Computed values

compound  functional  d_min(Pb-H), central atom to ligand [Å]  upper end of the range of central Pb to ligand H distances [Å]  IAO atomic charge at the Pb centre [e]  q_Bader(Pb), central atom [e]  M···M distance (M = central atom) [Å]
gaseous [PbH2]2  PBE0-D3(BJ)  1.845  2.029  0.32  0.75  3.254